First-principles data

[ωB97M-V//ωB97X-D3(BJ)] gas-phase dissociation Rh(EtCp)2⁺ → Rh(EtCp)⁺ + EtCp (remark: not checked against measurements): dissociation energy D_0 = 5.46 eV
[ωB97M-V//ωB97X-D3(BJ)] loss of Cl⁺ from gas-phase FeCl2(CO)3⁺ leaving neutral FeCl(CO)3 (remark: not checked against measurements; far from the other functionals; a ground state's spin is unsure): dissociation energy D_0 = 7.26 eV
[ωB97M-V//ωB97X-D3(BJ)] gas-phase dissociation iPrOH⁺ → iPr⁺ + OH, parent molecule: isopropanol (remark: not checked against measurements): dissociation energy D_0 = 1.41 eV
[ωB97M-V//ωB97X-D3(BJ)] gas-phase dissociation HfMeCl⁻ → HfCl⁻ + CH3 (remark: not checked against measurements): dissociation energy D_0 = 3.54 eV
[ωB97M-V//ωB97X-D3(BJ)] gas-phase dissociation CHF=CF⁻ → C2HF + F⁻, parent molecule: 1,2-difluorovinyl radical (remark: not checked against measurements): dissociation energy D_0 = 1.11 eV
[ωB97M-V//ωB97X-D3(BJ)] the gas-phase dissociation C7F8⁺ → C7F7⁺ (SMILES F[C](F)c1c(F)c(F)c(F)c(F)c1F) + F, parent molecule: octafluorotoluene (remark: not checked against measurements): dissociation energy D_0 = 2.83 eV
[ωB97M-V//ωB97X-D3(BJ)] GaF(OH)⁺ + F dissociation pathway of isolated GaF2(OH)⁺ (remark: not checked against measurements): dissociation energy D_0 = 1.80 eV
[ωB97M-V//ωB97X-D3(BJ)] gas-phase dissociation AlCl2(Me-amd)⁻ → AlCl(Me-amd) + Cl⁻, Me-amd: N,N'-dimethylacetamidinato (remark: not checked against measurements; the ion is at best metastable; a dipole-bound anion wouldn't show in this basis): dissociation energy D_0 = 1.76 eV
[ωB97M-V//ωB97X-D3(BJ)] gas-phase dissociation Nb(NtBu)Br⁺ → Nb(NtBu) + Br⁺ (remark: not checked against measurements): dissociation energy D_0 = 9.02 eV
[ωB97M-V//ωB97X-D3(BJ)] gas-phase dissociation SiMe3(acac)⁻ → SiMe3⁻ + acac, acac: acetylacetonato (remark: not checked against measurements): dissociation energy D_0 = 3.63 eV
[ωB97M-V//ωB97X-D3(BJ)] loss of O⁺ from gas-phase MnO2⁺ leaving neutral MnO (remark: not checked against measurements; the double hybrid and the other functionals disagree; a ground state's spin is unsure): dissociation energy D_0 = 7.36 eV
[ωB97M-V//ωB97X-D3(BJ)] gas-phase dissociation InMe2(CH2SiMe3)⁺ → InMe(CH2SiMe3) + CH3⁺ (remark: not checked against measurements): dissociation energy D_0 = 4.77 eV
[ωB97M-V//ωB97X-D3(BJ)] gas-phase dissociation Ta(OMe)⁺ → Ta⁺ + OCH3 (remark: not checked against measurements; a ground state's spin is unsure; an atom's spin-orbit lowering may be too small): dissociation energy D_0 = 5.28 eV
[ωB97M-V//ωB97X-D3(BJ)] the gas-phase dissociation Nb(NtBu)Cl2⁻ → NbCl2⁻ + NtBu (remark: not checked against measurements; far from the other functionals; a ground state's spin is unsure): dissociation energy D_0 = 5.49 eV
[ωB97M-V//ωB97X-D3(BJ)] gas-phase dissociation Ge(OH)(dmamp)⁻ (rearranged) → Ge(dmamp) + OH⁻, dmamp: 1-dimethylamino-2-methyl-2-propoxo (remark: not checked against measurements; the ion is at best metastable; a dipole-bound anion wouldn't show in this basis): dissociation energy D_0 = 2.42 eV
[ωB97M-V//ωB97X-D3(BJ)] loss of neutral OH from GeO(OH)⁻ to form GeO⁻ in the gas phase (remark: not checked against measurements): dissociation energy D_0 = 4.38 eV
[ωB97M-V//ωB97X-D3(BJ)] gas-phase fragmentation pathway [IrCl]⁺ → [Cl]⁺ + Ir (remark: not checked against measurements): dissociation energy D_0 = 7.57 eV
[ωB97M-V//ωB97X-D3(BJ)] gas-phase reaction W(NO)⁻ → W + NO⁻ (remark: not checked against measurements; a ground state's spin is unsure; spin-contaminated): dissociation energy D_0 = 4.36 eV
[ωB97M-V//ωB97X-D3(BJ)] the gas-phase dissociation Fe(PF3)⁻ → Fe⁻ + PF3 (remark: not checked against measurements): dissociation energy D_0 = 0.74 eV
[ωB97M-V//ωB97X-D3(BJ)] the gas-phase dissociation GeH3⁻ → GeH2 + H⁻ (remark: not checked against measurements): dissociation energy D_0 = 3.23 eV
[ωB97M-V//ωB97X-D3(BJ)] gas-phase dissociation EtCp⁺ → C5H4 (SMILES [C]1C=CC=C1) + C2H5⁺, parent molecule: ethylcyclopentadienyl radical (remark: not checked against measurements; a ground state's spin is unsure): dissociation energy D_0 = 4.52 eV
[ωB97M-V//ωB97X-D3(BJ)] the gas-phase dissociation CHF2CF2⁻ → CHF2 + CF2⁻, parent molecule: 1,1,2,2-tetrafluoroethyl radical (remark: not checked against measurements): dissociation energy D_0 = 3.77 eV
[ωB97M-V//ωB97X-D3(BJ)] gas-phase dissociation NEtMe2⁺ → CH2NMe2 + CH3⁺, parent molecule: ethyldimethylamine (remark: not checked against measurements): dissociation energy D_0 = 5.53 eV
[ωB97M-V//ωB97X-D3(BJ)] Co(CO)2(NO)⁺ + N2 dissociation channel of isolated Co(CO)2(NO)(N2)⁺ (remark: not checked against measurements; spin-contaminated): dissociation energy D_0 = 0.44 eV
[ωB97M-V//ωB97X-D3(BJ)] the gas-phase dissociation MgMe(OH)⁺ → Mg(OH)⁺ + CH3 (remark: not checked against measurements): dissociation energy D_0 = 1.13 eV
[ωB97M-V//ωB97X-D3(BJ)] the gas-phase dissociation IrO4⁻ → IrO3 + O⁻ (remark: not checked against measurements; unsure, as CCSD(T) disagrees; the double hybrid and the other functionals disagree): dissociation energy D_0 = 4.16 eV
[ωB97M-V//ωB97X-D3(BJ)] gas-phase dissociation Zn(dmae)⁺ → Zn⁺ + dmae, dmae: 2-dimethylaminoethoxo (remark: not checked against measurements; the ion is at best metastable): dissociation energy D_0 = 4.49 eV
[ωB97M-V//ωB97X-D3(BJ)] loss of neutral NH2 from MgI(NH2)⁻ to form MgI⁻ in the gas phase (remark: not checked against measurements): dissociation energy D_0 = 2.42 eV
[ωB97M-V//ωB97X-D3(BJ)] gas-phase dissociation SnMe3(NHtBu)⁻ → SnMe3⁻ + NHtBu (remark: not checked against measurements; the ion is at best metastable): dissociation energy D_0 = 0.94 eV
[ωB97M-V//ωB97X-D3(BJ)] gas-phase dissociation Hf(vinyl)(OMe)3⁺ → Hf(vinyl)(OMe)2⁺ + OCH3 (remark: not checked against measurements): dissociation energy D_0 = 2.76 eV
[ωB97M-V//ωB97X-D3(BJ)] the gas-phase dissociation SiF(NH2)2⁺ → SiF(NH2) + NH2⁺ (remark: not checked against measurements): dissociation energy D_0 = 7.24 eV
[ωB97M-V//ωB97X-D3(BJ)] gas-phase dissociation Mo(NtBu)F⁺ → MoF + NtBu⁺ (rearranged) (remark: not checked against measurements): dissociation energy D_0 = 3.21 eV